DFT results

We ran DFT-PBEsol on Zr2N2O in I4/mmm and found that its Hill shear modulus is 38.90 GPa, its Hill-averaged Young's modulus is 107.8 GPa, its elastic constant C11 is 190.2 GPa, its elastic constant C12 is 131.0 GPa and its elastic constant C13 is 127.6 GPa.

When ordered Mg0.75Zn0.25O in Imm2 (at p = 12 GPa) is calculated with DFT (r2SCAN), the volume is 10.3 Å3/atom.

We ran MACE-MPA-0 (machine-learned potential) on NiPbO3 in R-3 and found that its volume is 16.1 Å3/atom.

When Be2CdHgS4 in I-4 is calculated with MACE-MPA-0+D3(BJ) (machine-learned potential), the lowest optical-branch frequency at the BZ center (negative for an imaginary mode) is 58.36 1/cm.

We ran PBEsol+D3(BJ) on InGaPBi in Cc and found that its theoretical energy gap is 0.00 eV.

When CsLiOsO4 in I-4 is calculated with DFT-PBEsol, the lowest optical-branch frequency at the BZ center (negative for an imaginary mode) is 64.12 1/cm.

When BiGa3S2Te4 in R3m is calculated with SG4 (remark: doubtful: it includes the strain energy of another functional's geometry), the formation energy from the elements is -0.20 eV per atom.

We ran r²SCAN+SOC on Sc4PAsBiSb in P2/m and found that its formation energy from the elements is -1.30 eV per atom.